DFT results

HfZrS2Se2 (space group P3m1), N substituting for S (next to 3 Hf), under +1% of biaxial strain in the (0001) plane, 1 in 8 by PBE+D3(BJ) (remark: doubtful) → net spin moment of the cell 0.195 μB, largest spin moment on one atom 0.030 μB
NbMoS3Se (space group #156) by GFN1-xTB (tight binding) (remark: doubtful: it relaxed to a cell whose proportions differ from the given one's by over 8%) → density of states within about 0.4 eV of the Fermi level 0.505 states/eV per atom